Simulation summary

DFT-HSE06 predicts that H₂LaO₄Yb (space group Pm) (-2.4% biaxial strain in the (100) plane, other dimensions held) (remark: 4f levels left out) has a theoretical bandgap energy of 5.53 eV. HSE06+D3(BJ) predicts that C₆H₈Cl₆Cu₂N₄ (space group P-1) (-2.4% biaxial strain in the (001) plane, other dimensions held) (remark: not the ground state) has a theoretical bandgap energy of 2.46 eV. HSE12 predicts that AuHfZn₄ (space group P6/mmm) (-2.4% uniaxial strain along [0001]) has a theoretical bandgap energy of 0.00 eV. DFT-HSE06 gives As₂Ca₄ClI (space group R-3m) a theoretical bandgap energy of 2.30 eV.